First-principles data

α-quartz SiO2 (space group P3221), B on Si's site next to Ge on Si's site, charge +1, spin 1, about C1 symmetry, nucleus: O with 1 B at 1.45 Å and 1 Si at 1.68 Å, 2.36 Å from the atom with the most spin / HSE (remark: HSE06, which gave the structure, may spread the hole too far) / ¹⁷O isotropic hyperfine coupling constant: -19.4 MHz / A_dip(¹⁷O) (A∥ = A_iso + 2A_dip): -42.0 MHz / e²qQ/h for ¹⁷O: 8.83 MHz / ηQ: 0.63 / N↑ − N↓ in the atom's Voronoi cell: 0.518 electrons / site-projected net spin of s character (PAW sphere): 0.009 electrons